{"formula": "4H-Ba₀.₅Sr₀.₅MnO₃", "case": "ε_biax = +2% in the (0001) plane", "xc": "PBEsol", "remark": "not the ground state", "magnetic moment [μB/atom]": 0.60}
{"formula": "V₇HgO₁₂", "sg": "#12", "xc": "r2SCAN", "magnetic moment [μB/atom]": 0.05}
{"formula": "Mn₂FeSb", "sg": "#216", "xc": "LDA", "remark": "doubtful", "magnetic moment [μB/atom]": 0.75}
{"formula": "ZnMn₂O₄", "sg": "#74", "case": "ε_biax = -1% in the (001) plane", "xc": "MS2", "magnetic moment [μB/atom]": 0.29}
{"formula": "HfFe6Ge6-type LuMn₆Sn₆", "case": "ε_biax = +2% in the (0001) plane", "xc": "PBE", "magnetic moment [μB/atom]": 0.99}
{"formula": "ScMn2Sb2", "sg": "P-3m1", "case": "+2.4% biaxial strain in the (0001) plane", "xc": "AM05", "magnetic moment [μB/atom]": 0.00}
{"formula": "CoNi2Fe2", "sg": "R3m", "xc": "vdW-DF", "magnetic moment [μB/atom]": 1.56}
{"formula": "Mn₂CuAl", "sg": "#47", "xc": "PBEsol", "magnetic moment [μB/atom]": 1.36}
{"formula": "CsCl-type FeAl", "case": "7.5 GPa", "xc": "PBE+D2", "magnetic moment [μB/atom]": 0.32}
{"formula": "MnFe₂Pd₃", "sg": "#123", "xc": "PBE", "remark": "doubtful", "magnetic moment [μB/atom]": 1.81}
{"formula": "FePS₃", "sg": "#12", "case": "ε_biax = -1.2% in the (001) plane", "xc": "rev-vdW-DF2", "remark": "not the ground state", "magnetic moment [μB/atom]": 0.00}
{"formula": "V5Mn2B7", "sg": "Cmmm", "xc": "PBE", "magnetic moment [μB/atom]": 0.00}
{"formula": "Cu3Au-type Ni₃Pt", "measured": "saturation moment per atom 0.38 μB (Cu3Au type (L1_2), ordered, annealed, ordered; extrapolated to 0 K)", "xc": "PBE", "magnetic moment [μB/atom]": 0.62}
{"formula": "Co2Ni2SiGe", "sg": "P3m1", "xc": "LDA", "magnetic moment [μB/atom]": 0.00}
{"formula": "NbMnFe4", "sg": "P-6m2", "xc": "PBEsol", "magnetic moment [μB/atom]": 1.63}
{"formula": "CoNiCu", "sg": "#156", "case": "ε_biax = -0.75% in the (101̄0) plane", "xc": "LDA", "magnetic moment [μB/atom]": 0.64}